Calculations on TaReSi (P6̄2m) (r2SCAN lattice parameters and atomic positions) with LAK yield a resistivity–mean free path product for transport along a, constant-λ approximation of 21.5 ×10⁻¹⁶ Ω m², a ρλ along the c axis at constant λ of 12.1 ×10⁻¹⁶ Ω m² and a ρλ product (constant mean free path, from the direction-averaged conductivity) of 17.1 ×10⁻¹⁶ Ω m². With LAK on r²SCAN geometries, we obtain for an O atom (bonded to 4 In; 2.97 Å from the defect) at interstitial H (charge -1; as H on metal; nearest metals Zn at 1.7 Å, In at 1.9 Å, Zn at 2.5 Å, Zn at 3.2 Å and In at 3.3 Å) in indium zinc oxide (amorphous, 1 In per 1 Zn) (remark: such values missed their lab check; a learned potential made the glass; usually not the lowest form at this charge) an oxygen-17 quadrupolar coupling C_Q of 1.01 MHz.